DFT results

| Formula | Theory | Remark | Result |
|---|---|---|---|
| isolated Pt(ads) at step B (triangular microfacet) of Ru(0001) | transition-state theory on RPBE with PBEsol's prefactor | the same calculation in r2SCAN+rVV10 missed its lab check on barriers | terrace diffusion hop rate per path at 25 °C 2.3e+07 s⁻¹; terrace diffusion hop rate per path at 100 °C 2.2e+08 s⁻¹; terrace diffusion hop rate per path at 250 °C 3e+09 s⁻¹; terrace diffusion hop rate per path at 400 °C 1.3e+10 s⁻¹ |
| a single Cu adatom at a close-packed step of Nb(110) | transition-state theory on r²SCAN+rVV10 with PBEsol's prefactor | this method missed its lab check on barriers; the program warned about an electronic state; the slab's magnetism may be an artefact | terrace diffusion hop rate per path at 25 °C 1.8e+07 s⁻¹; terrace diffusion hop rate per path at 100 °C 1.7e+08 s⁻¹; terrace diffusion hop rate per path at 250 °C 2.2e+09 s⁻¹; terrace diffusion hop rate per path at 400 °C 9.1e+09 s⁻¹ |
| single molybdenum adatom at an A-type step, with its square microfacet, on Au(111) | transition-state theory on PBEsol with r²SCAN+rVV10's prefactor | the same calculation in r2SCAN+rVV10 missed its lab check on barriers; the adatom is metastable, as it's lower once it enters or rearranges the surface; only a scale, as the barrier is under 3 kT | terrace diffusion hop rate per path at 250 °C 1.3e+11 s⁻¹; terrace diffusion hop rate per path at 400 °C 2.2e+11 s⁻¹ |
| isolated Mg(ads) at step B (triangular microfacet) of Cu(111) | transition-state theory on r²SCAN+rVV10 | this method missed its lab check on barriers; only a scale, as the barrier is under 3 kT | terrace diffusion hop rate per path at 25 °C 8e+11 s⁻¹; terrace diffusion hop rate per path at 100 °C 9.5e+11 s⁻¹; terrace diffusion hop rate per path at 250 °C 1.2e+12 s⁻¹; terrace diffusion hop rate per path at 400 °C 1.3e+12 s⁻¹ |
| isolated In(ads) at step B (triangular microfacet) of Pd(111) | transition-state theory on r²SCAN+rVV10 with PBEsol's prefactor | this method missed its lab check on barriers; the slab's magnetism may be an artefact | terrace diffusion hop rate per path at 25 °C 2.4e+10 s⁻¹; terrace diffusion hop rate per path at 100 °C 5.3e+10 s⁻¹ |